1. Zn3Al2 in R-3m: r2SCAN adhesion work on the Cu(001) surface (r2SCAN meta-GGA) 2.51 J/m2, r2SCAN interface energy with Cu(001) 0.05 J/m2, ratio of work of adhesion to work of cohesion for the interface with Cu(001) (DFT-r2SCAN) 0.72
2. orthorhombic V3SiC in No. 63: r2SCAN adhesion work on the Cu(001) surface (r2SCAN meta-GGA) 2.83 J/m2, r2SCAN interface energy with Cu(001) 1.97 J/m2, ratio of work of adhesion to work of cohesion for the interface with Cu(001) (DFT-r2SCAN) 0.809
3. B27 TiSi: r2SCAN adhesion work on the Cu(001) surface (r2SCAN meta-GGA) 2.68 J/m2
4. orthorhombic TiGe in No. 62: r2SCAN adhesion work on the Cu(001) surface (r2SCAN meta-GGA) 2.34 J/m2, r2SCAN interface energy with Cu(001) 0.53 J/m2, ratio of work of adhesion to work of cohesion for the interface with Cu(001) (DFT-r2SCAN) 0.67
5. monoclinic Y4HfN5 in No. 12, partner: Cu(001): r2SCAN adhesion work on the Cu(001) surface (r2SCAN meta-GGA) 1.37 J/m2, ratio of work of adhesion to work of cohesion for the interface with Cu(001) (DFT-r2SCAN) 0.39, r2SCAN interface energy with Cu(001) 1.59 J/m2
6. Zr3NbC4 in Pm-3m: r2SCAN adhesion work on the Cu(001) surface (r2SCAN meta-GGA) 1.83 J/m2, ratio of work of adhesion to work of cohesion for the interface with Cu(001) (DFT-r2SCAN) 0.52
7. orthorhombic Ti2NbGa in No. 63, partner: Cu(001), face: (0 1 0): r2SCAN adhesion work on the Cu(001) surface (r2SCAN meta-GGA) 3.30 J/m2, ratio of work of adhesion to work of cohesion for the interface with Cu(001) (DFT-r2SCAN) 0.94, r2SCAN interface energy with Cu(001) 0.57 J/m2
8. cubic Ti6InSb in No. 200: r2SCAN adhesion work on the Cu(001) surface (r2SCAN meta-GGA) 2.57 J/m2